Computed values

| Formula | Method | Distance to the nearest Cu atom (at the easiest hop's saddle) [Å] | Height above the clean surface's outermost atom (at the easiest hop's saddle) [Å] | Bader charge (at the easiest hop's saddle) [e] | Magnitude of its Hirshfeld spin moment (at the easiest hop's saddle) [μB] |
|---|---|---|---|---|---|
| a single S adatom on Cu(110) | r2SCAN+rVV10 | 2.18 | 1.02 | -0.72 | 0.00 |